Computed values

We ran DFT (PBEsol) on SnGe2SiO8 [#5] (-3% biaxial strain in the (100) plane) and found that its longest Ge bond length in the first coordination shell is 1.759 angstrom.
When Al2Co3GeO8 [#44] (-0.75% uniaxial strain along [100]) is calculated with DFT (PBEsol), the longest Ge bond length in the first coordination shell is 1.848 angstrom and the average Poisson strain is 0.197 %.
We ran DFT (PBE) on VTiSiGe [#25] (+2.4% biaxial strain in the (001) plane) and found that its longest Ge bond length in the first coordination shell is 2.830 angstrom and its lattice strain perpendicular to the (001) planes is -2.412 %.
When Ge2BiSbS5 [#8] (-0.5% uniaxial strain along [001]) is calculated with r2SCAN meta-GGA, the longest Ge bond length in the first coordination shell is 3.462 angstrom and the average Poisson strain is 0.129 %.
When GeSi2O6 [#5] (-0.75% uniaxial strain along [001]) is calculated with DFT (PBE), the longest Ge bond length in the first coordination shell is 1.754 angstrom and the average Poisson strain is 0.170 %.
When NiPdGe2 [#31] (-0.5% uniaxial strain along [100]) is calculated with DFT (PBEsol), the longest Ge bond length in the first coordination shell is 2.877 angstrom and the average Poisson strain is 0.224 %.
We ran r2SCAN meta-GGA on Pt2Ge3 [#62] and found that its longest Ge bond length in the first coordination shell is 2.628 angstrom.
When Mg2H2GeO5 [#44] is calculated with DFT (PBEsol), the longest Ge bond length in the first coordination shell is 1.787 angstrom.
We ran rev-vdW-DF2 on Ge4SSe3 [#6] (-2.25% uniaxial strain along [010]) and found that its longest Ge bond length in the first coordination shell is 2.614 angstrom and its average Poisson strain is 1.059 %.
We ran DFT (PBE) on Ge3Si5 [#35] (at 6 GPa) and found that its longest Ge bond length in the first coordination shell is 2.411 angstrom and its relative change in volume ΔV/V_0 is -6.386 %.
When rutile GeO2 [P42/mnm] (-4.5% uniaxial strain along [001], other dimensions held) is calculated with DFT (PBE), the longest Ge bond length in the first coordination shell is 1.934 angstrom.
We ran DFT (PBE) on PdIr3GeSi [Pmma] (at 12 GPa) and found that its longest Ge bond length in the first coordination shell is 2.760 angstrom and its relative change in volume ΔV/V_0 is -4.703 %.
We ran r2SCAN meta-GGA on PtTiSiGe [#31] (+3% uniaxial strain along [100]) and found that its longest Ge bond length in the first coordination shell is 2.719 angstrom and its average Poisson strain is -0.969 %.
We ran DFT (PBEsol) on Ge2SiN4 [#9] (-1.5% biaxial strain in the (100) plane) and found that its longest Ge bond length in the first coordination shell is 1.870 angstrom and its lattice strain perpendicular to the (100) planes is 1.157 %.
When GeSiO4 [#65] (+0.8% biaxial strain in the (001) plane) is calculated with DFT (PBE), the longest Ge bond length in the first coordination shell is 1.977 angstrom and the lattice strain perpendicular to the (001) planes is -0.439 %.
When Cu6SnGe [Pmm2] (-0.8% uniaxial strain along [010]) is calculated with DFT (PBE), the longest Ge bond length in the first coordination shell is 2.751 angstrom and the average Poisson strain is 0.317 %.
We ran DFT (PBEsol) on Ta2GeTe [#44] (-1.5% biaxial strain in the (010) plane) and found that its longest Ge bond length in the first coordination shell is 2.642 angstrom and its lattice strain perpendicular to the (010) planes is 1.569 %.
When perovskite MgGeO3 [#62] is calculated with DFT (PBEsol), the longest Ge bond length in the first coordination shell is 1.932 angstrom.
We ran DFT (PBEsol) on ZrPb2GeN4 [#8] (at 10 GPa) and found that its longest Ge bond length in the first coordination shell is 1.854 angstrom and its relative change in volume ΔV/V_0 is -9.169 %.
When SnHfGe4Si2O16 [#8] (-3% biaxial strain in the (100) plane) is calculated with r2SCAN meta-GGA, the longest Ge bond length in the first coordination shell is 1.937 angstrom and the lattice strain perpendicular to the (100) planes is 2.326 %.
We ran DFT (PBE) on Ni2Co2GeSi3 [#6] (-1% biaxial strain in the (001) plane) and found that its longest Ge bond length in the first coordination shell is 2.619 angstrom and its lattice strain perpendicular to the (001) planes is 0.930 %.
We ran DFT (PBEsol) on Ni2GeSi [#26] (-1.5% uniaxial strain along [100]) and found that its longest Ge bond length in the first coordination shell is 2.410 angstrom and its average Poisson strain is 0.646 %.
We ran DFT (PBEsol) on Ti2SiGe3 [#21] (-2% biaxial strain in the (001) plane) and found that its longest Ge bond length in the first coordination shell is 3.271 angstrom and its lattice strain perpendicular to the (001) planes is 0.691 %.
When GeSi5 [#44] (at 6 GPa) is calculated with DFT (PBEsol), the longest Ge bond length in the first coordination shell is 2.352 angstrom and the relative change in volume ΔV/V_0 is -5.718 %.